Calculated properties

* Ta3V (space group Cmcm): r2SCAN volume 16.9 A^3/atom